DFT results

| formula | case | theory | shortest S-Ru contact [Å] | Bader charge on the sulfur solute [e] | expansion normal to the boundary relative to the clean boundary [Å] |
|---|---|---|---|---|---|
| sulfur at the Σ7 twist grain boundary on the (0001) plane of hcp ruthenium | substituting for Ru, 0.75 solute atoms per nm² | r²SCAN | 2.29 | -0.57 | -0.01 |